1. PdBr3 [C2/m, monoclinic], nanosheet, 3 layers: r²SCAN+D3(BJ) (remark: doubtful: the cells may differ in a second way, such as a distortion that only some of them made, so their differences needn't come from the stated change) density of states N(E) averaged over approximately EF ± 0.2 eV 0.761 states/eV per atom
2. Hf2BN [Cmcm, orthorhombic]: r²SCAN+SOC density of states N(E) averaged over approximately EF ± 0.2 eV 0.271 states/eV per atom
3. CoAg2Al2 [I4mm], (100) surface, 11.8 Å film: r²SCAN+rVV10 density of states N(E) averaged over approximately EF ± 0.2 eV 0.367 states/eV per atom, near-EF spin polarization -12.61 %, highest spin moment of any atom 1.822 Bohr magnetons
4. BiInSc4N2 [P-6m2, hexagonal], (11-20) surface plane, 6.6 Å film: r²SCAN+SOC density of states N(E) averaged over approximately EF ± 0.2 eV 0.726 states/eV per atom
5. Ga2In2La3 [C2/m, monoclinic]: PBEsol density of states N(E) averaged over approximately EF ± 0.2 eV 0.809 states/eV per atom, Hill shear modulus 27.94 GPa, E_VRH 71.66 GPa, VRH Poisson's ratio 0.282, aggregate compressional wave velocity VP 3.695 km s⁻¹, transverse elastic wave velocity in the polycrystal 2.034 km s⁻¹
6. Pd2In3 [P-3m1], (11-20) surface, 6.8 Å film: PBEsol (remark: doubtful) density of states N(E) averaged over approximately EF ± 0.2 eV 0.419 states/eV per atom
7. Hf2MgC [R-3m, rhombohedral], (11-20) surface plane, 8.1 Å film: TM density of states N(E) averaged over approximately EF ± 0.2 eV 0.797 states/eV per atom
8. α′-InAg3 [Pm-3m, cubic], (111) surface plane, 9.6 Å film: sX-LDA (remark: doubtful: the k-mesh, or the interpolation on it, may be too coarse) density of states N(E) averaged over approximately EF ± 0.2 eV 0.398 states/eV per atom